{"compound": "TaWMo2", "space_group": "Imm2", "method": "r2SCAN meta-GGA", "ω_p [eV]": 6.72, "root-mean-square Fermi velocity [×10⁵ m/s]": 8.46, "product of electrical resistivity ρ and carrier mean free path λ [×10⁻¹⁶ Ω m²]": 9.86, "lowest Drude plasma frequency [eV]": 6.26, "maximum plasma energy ħω_p [eV]": 7.04, "ρλ product along the best axis [×10⁻¹⁶ Ω m²]": 9.12}
{"compound": "BiGaRuO6", "space_group": "P4_2nm", "method": "r2SCAN meta-GGA", "m_e* in the ab plane [m0]": 0.41, "electron effective mass along c [m0]": 0.17}
{"compound": "Ca4Au5Ge3", "space_group": "Cm", "method": "r2SCAN meta-GGA", "Ca 3d contribution to N(E_F) in states per eV per Ca atom": 0.33, "Au 5d contribution to N(E_F) in states per eV per Au atom": 0.062, "Ge 4s contribution to N(E_F) in states per eV per Ge atom": 0.025, "Ge 4p contribution to N(E_F) in states per eV per Ge atom": 0.38}
{"compound": "SnGeF6", "space_group": "C2/m", "method": "r2SCAN meta-GGA", "electric field gradient (EFG) V_zz at tin nuclei [×10²¹ V/m²]": 7.01, "asymmetry parameter of the electric field gradient at Sn": 0.12, "electric field gradient (EFG) V_zz at germanium nuclei [×10²¹ V/m²]": -2.08, "asymmetry parameter of the electric field gradient at Ge": 0.32, "modulus of the germanium nuclear quadrupole coupling e²Qq/h [MHz]": 9.85, "highest-frequency Ge NQR line [MHz]": 1.63}